Simulation summary

| Compound | Symmetry | Case | Functional | Remark | Result | lab value |
|---|---|---|---|---|---|---|
| Mg2Ga2S3Te2 | P-3m1 | - | r2SCAN+D3(BJ) | without LO-TO splitting | maximum zone-center phonon frequency (no LO-TO splitting) 449 cm-1 | - |
| ordered Cs₀.₅K₀.₅HS | Pm | - | PBEsol | - | ε∞ (isotropic average) 2.974; static refractive index n(0) averaged over directions 1.724 | - |
| Nb₃VC₂Si₂ | Pm | - | SevenNet-l3i5 (machine-learned potential) | - | lowest q = 0 optical phonon frequency ν_opt (minus sign if imaginary) 130.7 cm-1 | - |
| HfSnPtSe₆ | R3 | (0001) in-plane biaxial strain of +2.4%, no out-of-plane cell relaxation | HSE06+D3(BJ) | - | computed min. direct gap 1.548 eV; E_strained − E_unstrained 11.79 meV atom⁻¹; mean biaxial stress (tension positive) 3.222 GPa | - |
| SrThCl6 | R-3 | - | SevenNet-0 (machine-learned potential) | doubtful: it relaxed to a cell whose proportions differ from the given one's by over 8% | bulk modulus K 5 GPa | - |
| CuAgB2S2Se2 | C2 | - | PBEsol | - | cell volume per atom 16.1 Å³ per atom | - |
| TiSi3O8 | Pmmm | - | r2SCAN | - | bulk modulus K 283 GPa | - |
| Ga3PAsSb | Imm2 | - | rSCAN | - | hole conductivity effective mass (directional harmonic mean) 0.116 m₀ | - |
| germanium disulphide | P3₁21 | (0001) in-plane biaxial strain of +1.5%, no out-of-plane cell relaxation | r2SCAN | - | computed VBM–CBM gap 2.28 eV | unstrained GeS2 (amorphous): optical gap = 3.15 eV |
| Ta2WCN2 | Cm | - | LDA | - | density of states N(E) averaged over approximately EF ± 0.2 eV 0.090 states/eV per atom | - |
| InAl₅Sb₆ | C222 | - | PBEsol | - | formation energy from the elements -0.11 eV/atom | - |
| zinc titanium nitride | I4̄2d | under biaxial strain of +3% in the (001) plane | PET-OMat-S (machine-learned potential) | - | cell volume per atom 12.5 Å³ per atom | - |